DFT results

Within PBEsol, NaPtPS4 (space group I4/mcm) is found to have a mean atomic volume of 23 A^3/atom. AcBiNa2Se4 (space group P2/m) was studied in HSE06, where its mean atomic volume equals 29 A^3/atom.